| Compound | Symmetry | System | Method | Remark | Result | observed |
|---|---|---|---|---|---|---|
| M-YTaO4 | C2/c | (010) surface, 11.1 Å film | DFT (PBEsol) | doubtful: it includes the strain energy of another functional's geometry | specific surface energy 1.57 J/m2 | - |
| rhombohedral InAlPSb | R3m, rhombohedral | Ge_Sb, substituted fraction x = 1/7 | DFT (r2SCAN) | - | lattice parameter a 4.231 angstrom; cell parameter along the c axis 20.90 angstrom; average of the 4 shortest interatomic distances from the doping site 2.503 angstrom; relative change in volume per atom -1.675 % | - |
| rhombohedral ZnIn2S4 | R3m | Sb substituting for S (next to 3 In), 6.25% Sb | DFT (LDA) | doubtful: the moment doesn't fit the electron count, so bands are partly filled on this k-mesh | total spin magnetic moment of the cell 0.554 μB; largest local magnetic moment (spin contribution) 0.161 μB | - |
| GeZrO4 | Cmmm | (010) surface, 13.4 Å film | DFT (PBE) | - | calculated energy band gap 1.29 eV | - |
| In2SeS | R3m | - | PBE+D3 | - | mh* (harmonic average over directions) 0.166 m_e | - |
| tetragonal HfCoNiSi2 (100) | I-4m2, tetragonal | 7.5 Å thick film | DFT (LDA) | doubtful: it includes the strain energy of another functional's geometry | specific surface energy 2.64 J/m2 | - |
| orthorhombic GaAl2P2As (010) | Imm2, orthorhombic | 11.8 Å thick film | DFT (PBE) | - | average nearest-neighbor distance 2.380 angstrom; slab thickness between the outermost nuclei 10.29 angstrom; minimum nearest-neighbour distance 2.344 angstrom | - |
| monoclinic indium monoselenide | C2/m, monoclinic | free-standing 2D crystal, 2L | PBE+D3 | - | IP 5.49 eV | - |
| hexagonal germanium dioxide (GeO2) | P6422, hexagonal | - | DFT (PBE) | - | density ρ 3.441 g/cc; average nearest-neighbor distance 1.751 angstrom; lattice parameter a 5.426 angstrom; cell parameter along the c axis 5.941 angstrom; mean separation ⟨d⟩ between germanium and its 4 closest neighbors 1.751 angstrom | GeO2 (α, tetragonal, P42/mnm): density 6.239 g/cm³ (293 K) |
| orthorhombic Ti4GaAl3 | Pmmm, orthorhombic | - | MACE-MPA-0 (machine-learned potential) | - | ΔHf -0.43 eV atom⁻¹ | - |
| rhombohedral InBGaAl2P5 | R3m, rhombohedral | - | r²SCAN+rVV10 | doubtful: it includes the strain energy of another functional's geometry | mixing energy relative to In2GaAl2P5 and B2GaAl2P5 in the R3m structure 61.62 meV/atom | - |
| trigonal Al4Se3S | P3m1, trigonal | Ge_Al (site 2 of 4), substituted fraction x = 1/16 | rVV10 | - | calculated width of the largest electronic gap close to EF 0.607 eV; calculated gap between the highest occupied and lowest unoccupied levels 0.000 eV | - |
| tetragonal SnGeO4 (110) | I41md, tetragonal | 4.6 Å thick film | MACE-MPA-0+D3(BJ) (machine-learned potential) | - | specific surface energy 1.18 J/m2 | - |
| SrCa3Cd4Br16 | - | free-standing 2D crystal | hybrid DFT (HSE06) | - | EA 3.73 eV | - |
| rhombohedral ScInGa2O6 | R3, rhombohedral | Sn_Ga (site 2 of 2), with 25% tin | DFT (PBEsol) | doubtful | total spin magnetic moment of the cell 0.053 μB; largest local magnetic moment (spin contribution) 0.014 μB | - |
| orthorhombic Ti3Nb2N5 | Immm, orthorhombic | - | PET-OMat-S (machine-learned potential) | without LO-TO splitting | ω_max(Γ) 561 cm-1 | - |
| Pt2GeSi | Pmn21 | - | RPBE | doubtful: it includes the strain energy of another functional's geometry | ΔHf -0.50 eV atom⁻¹ | - |
| AlIr | R-3m | neutral Al vacancy, 32-atom cell | DFT (r2SCAN) | - | avg. 1NN radial relaxation around the defect (+ outward, − inward) -0.025 angstrom; largest atomic shift in the host crystal 0.076 angstrom | - |
| orthorhombic TiGeO4 (010) | Cmmm, orthorhombic | 16.3 Å thick film | DFT (PBE) | - | IP 7.60 eV | - |
| triclinic Hf2Ti4C3N3 | P1, triclinic | Ti_Hf^{0} (next to 4 C and 2 N), 24-atom simulation cell | DFT (r2SCAN) | - | DOS within ~0.4 eV of EF 0.303 states/eV per atom | - |
| γ-silicon nitride | - | N_i^{0}, Si-rich case, periodic cell with 28 atoms | PET-OMat-S (machine-learned potential) | - | E_f 7.94 eV | - |
| hexagonal chromium nitride (CrN) | P-6m2, hexagonal | - | DFT (PBE) | - | DOS within ~0.2 eV of EF 0.672 states/eV per atom; Fermi-surface average of vF 3.447 10⁵ m/s | - |
| tungsten diselenide (WSe2) | - | free-standing 2D crystal | DFT (PBE) | - | EA 3.39 eV | - |
| orthorhombic HfMoN2 (100) | Pnnm, orthorhombic | 10.1 Å thick film | DFT (LDA) | - | WF 4.00 eV | - |
| MoRu3 | P63/mmc | - | DFT (r2SCAN) | - | DOS within ~0.2 eV of EF 0.953 states/eV per atom | - |
| orthorhombic chrome carbide (Cr3C2) | Pnma, orthorhombic | - | DFT (PBEsol) | - | DOS within ~0.4 eV of EF 0.718 states/eV per atom | - |
| monoclinic B3N2P (010) | Cm, monoclinic | 8.0 Å thick film | DFT (LDA) | - | calculated energy band gap 0.00 eV | - |
| pyrite iron disulfide (001) | - | 5.3 Å thick film | DFT (PBEsol) | doubtful | IP 4.92 eV | - |
| trigonal MoCrC2 | P-3m1, trigonal | - | SevenNet-0 (machine-learned potential) | - | lowest optical-branch frequency at the BZ center (negative for an imaginary mode) 79.74 cm-1 | - |
| CdI2 | - | sheet, under +1% of biaxial strain in its plane | hybrid DFT (HSE06) | - | calculated width of the largest electronic gap close to EF 3.562 eV; calculated gap between the highest occupied and lowest unoccupied levels 3.562 eV | - |
| monoclinic CdZnCl2Br2 | Cm, monoclinic | free-standing 2D crystal, 1 ML | PET-OMAD-S+D3(BJ) (machine-learned potential) | - | ΔHf -1.03 eV atom⁻¹ | - |
| AuAl | - | (100) film, about 13 Å thick | DFT (PBEsol) | - | WF 4.42 eV | - |